Simulation summary

r2SCAN meta-GGA gives rhombohedral NdPrN2 (space group R-3m, rhombohedral) a mean atomic volume of 17.4 Å^3/atom. r2SCAN meta-GGA gives ScNi2In (space group P63/mmc) a mean atomic volume of 15.6 Å^3/atom. r2SCAN meta-GGA gives Na2SrThO4 (space group P2/m) a mean atomic volume of 15.8 Å^3/atom. r2SCAN meta-GGA gives V3Co2Pt3 (space group Pmmm) a mean atomic volume of 13.3 Å^3/atom.